With r2SCAN+rVV10, we obtain for the etch step (*O)2(*SiCl)SiCl + Cl(g) → (*O)(*SiCl)SiCl2 + *O• (Cl• breaking the Si-O back bond, from the Si side; O inserted in two of its back bonds) on Si(100)-(2×1) passivated with one Cl per dimer atom (two per dimer) (1.18 nm² surface cell) (remark: this method missed its lab check on barriers; a lower path may exist; any barrier to the etchant's arrival is left out; its electronic state is in doubt; other bonds change too; semilocal DFT tends to lower or remove radicals' barriers; the saddle covers only a later part of the step; the saddle covers only part of the step) a reverse barrier of 1.25 eV.
Calculations on the etch step (*N)2(*NH)SiF + H2O(g) → (*N)2SiF(OH)···*NH2 (H2O adding across the Si-N back bond (to *NH)) on amorphous Si3N4 with 4.3 NH2 and 4.3 NH per nm² (at the Si that starts bonded to F at 1.61, N at 1.70, N at 1.78 and N at 1.82 Å, 1.16 nm² cell) with RPBE//r2SCAN+rVV10 (remark: r2SCAN+rVV10 missed its lab check on barriers; its edge-sharing tetrahedra may be unusually reactive; one patch of a glass that a learned potential made; one site of one small amorphous model; other bonds change too; the surface is metastable, as it has a lower form) yield a reverse barrier of 4.16 eV.
With HSE06-D3(BJ)//r2SCAN+rVV10, we obtain for the reaction AsH2* + H* → AsH* + H2(g) (elimination from an adsorbed fragment; the group's H leaves with the other site's H) at the two atoms of one dimer (Ge-AsH2 and Ge-H) on H/Ge(001)-(2×1), H-covered everywhere but the reaction site (2.56 nm² surface cell) (remark: not checked against measurements; the path's product lies well above the lowest) a reverse barrier (from the adsorbed products) of 0.06 eV.
Calculations on an O vacancy near the interface of GeO2 on Ge(001) (model 2) (1.5 Å into the Ge from interface 1, total charge 0, reaction: Ge-Ge + H2 → Ge-H + H-Ge) with r2SCAN+rVV10 (remark: one path at one site in one model; the products have a lower arrangement; not checked against measurements) yield a reverse barrier of 1.27 eV and a reaction energy (final less initial state) of 1.18 eV.
Calculations on the etch step (*O)3Si(CH3) + HF(g) + HF(g) → (*O)2SiF(CH3) + *OH + HF(g) (HF breaking the Si-O back bond, with a second HF as the proton's relay) on α-cristobalite SiO₂(101) with a surface Si-CH₃ density of 4.9 nm⁻² (1.63 nm² surface cell) with r2SCAN+rVV10 (remark: this method missed its lab check on barriers; a higher saddle may lie on the way; the saddle covers only a later part of the step; the saddle covers only part of the step) yield a reverse barrier (from the adsorbed products) of 0.09 eV.
With r2SCAN+rVV10, we obtain for a threefold-coordinated As with a dangling bond (bonded to one Al, one Ga and one In) near the interface of Al₂O₃ on As-terminated (001) In₀.₅Ga₀.₅As (1.0 Å into the In0.5Ga0.5As from interface 2, the lower As-terminated (001) face of In0.5Ga0.5As against Al2O3, total charge 0, reaction: As• + H2S → As-SH + H) (remark: one path at one site in one model; the released atom ends up bonded, not free; an end point may not be fully relaxed; more than one step, with one saddle converged; the path dips below its end; HSE06 and r2SCAN have different tops; not checked against measurements) a reverse barrier of 0.48 eV.